Within DFT-r2SCAN, Mn2FeAl4Si2 (I4/mmm) is found to have a bulk modulus B0 of 178 GPa.